First-principles data

At the PBEsol level, a vacant Al site on the Al–Cu-terminated (001) surface of the C2/m phase of CuAl (ideal surface cut, minimum-energy termination, setting with β = 125°) (remark: not checked against measurements; its lowest form is Cu vacancy plus Cu on Al's site) shows an effective formation energy (stoichiometric bulk reference, 300 °C) of 0.94 eV.